Q: What does CCSD(T) with measured sublimation enthalpies and rev-vdW-DF2's formation energy of the solid give for the reaction Ni(tmeda)Cl2(g) + 8 SiH2Cl2(g) → NiSi2(s) + tmeda(g) + 6 SiHCl3(g) + 5 H2(g) (tmeda: tetramethylethylenediamine)?
A: The ΔH_298K for the reaction is -1.93 eV.